We ran AM05 on rock-salt sodium bromide in Fm-3m and found that its compression modulus is 18 GPa. In the lab, NaBr (Fm-3m) shows a bulk modulus of 20.4 GPa (shock wave).
When CuSe3Br in Pmna is calculated with HSE06+D3, the compression modulus is 29 GPa.
We ran HSE06+D3 on lithium strontium hexafluoroaluminate (LiSAF) and found that its compression modulus is 67 GPa.
When spherocobaltite (cobaltous carbonate) is calculated with vdW-DF3-opt2, the compression modulus is 131 GPa. When it is measured, the bulk modulus is 125 GPa.